Simulation summary

At the r2SCAN meta-GGA level, AlCu in C2/m shows a minimum interatomic distance of 2.565 Å.
At the GGA-PBEsol level, Ge3SnTe4 in Cm shows a minimum interatomic distance of 2.830 Å.